One impact of a neutral 8 eV He atom on clean W(100) surface (incident along the normal, on a line that passes 0.90 Å from W at the top and 1.31 Å from W 1.5 Å below the top, slab at 0 K) was studied in r2SCAN molecular dynamics (remark: not checked against measurements; one trajectory, not a mean), where its final translational energy E_f of scattered He equals 7.60 eV, its kinetic energy of reflected helium normalised to its impact energy (E/E0) equals 95.0 %, its exit angle of the scattered He from the surface normal equals 57 degrees and its scattering angle of reflected He relative to the incident direction equals 123 degrees.